- CdI2-type PtSe₂: DFT (LDA) average DOS within approximately ±0.2 eV of the Fermi level 0.259 states/eV per atom
- Au₃Sn (space group P6̄m2, hexagonal): DFT-r2SCAN average DOS within approximately ±0.2 eV of the Fermi level 0.296 states/eV per atom, mean magnitude of the group velocity on the Fermi surface 12.09 10⁵ m/s
- SbTe2I (space group Pmma): WC average DOS within approximately ±0.2 eV of the Fermi level 0.314 states/eV per atom
- Hf₂CoNiSi₂ (space group R3m, rhombohedral): DFT-PBEsol average DOS within approximately ±0.2 eV of the Fermi level 1.238 states/eV per atom, spin polarization near the Fermi level -18.47 %, largest local magnetic moment (spin contribution) 0.288 Bohr magnetons
- CsTiF₃ (space group Pm3̄m, cubic): DFT-r2SCAN average DOS within approximately ±0.2 eV of the Fermi level 0.750 states/eV per atom, spin polarization near the Fermi level 100 %, largest local magnetic moment (spin contribution) 1.694 Bohr magnetons
- MgIrAs₂ (space group R3m, rhombohedral), at a pressure of 6 GPa: DFT-PBE average DOS within approximately ±0.2 eV of the Fermi level 0.500 states/eV per atom, mean magnitude of the group velocity on the Fermi surface 5.142 10⁵ m/s
- SbBN2 (space group P-6m2): rev-vdW-DF2 average DOS within approximately ±0.2 eV of the Fermi level 0.484 states/eV per atom, mean magnitude of the group velocity on the Fermi surface 5.338 10⁵ m/s
- ZrTe₂ (space group P3̄m1, trigonal), biaxial ε∥ = -0.5%, (0001) plane: DFT (LDA) average DOS within approximately ±0.2 eV of the Fermi level 0.353 states/eV per atom, mean magnitude of the group velocity on the Fermi surface 5.523 10⁵ m/s, elastic strain energy 0.433 meV per atom, mean biaxial stress (tension positive) -0.475 GPa
- Li₂PdIn (space group F4̄3m, cubic), at a pressure of 5 GPa: DFT (LDA) average DOS within approximately ±0.2 eV of the Fermi level 0.342 states/eV per atom, mean magnitude of the group velocity on the Fermi surface 9.376 10⁵ m/s
- HgSiSb2 (space group R3m), at 4.5 GPa: DFT-r2SCAN average DOS within approximately ±0.2 eV of the Fermi level 0.349 states/eV per atom
- MoSiC₂ (space group P3m1, trigonal), at a pressure of 8 GPa: DFT-PBEsol average DOS within approximately ±0.2 eV of the Fermi level 0.407 states/eV per atom
- Zr₅Al₂C₃ (space group R3̄m, rhombohedral), biaxial ε∥ = -1.6%, (112̄0) plane: r2SCAN+D3(BJ) average DOS within approximately ±0.2 eV of the Fermi level 0.264 states/eV per atom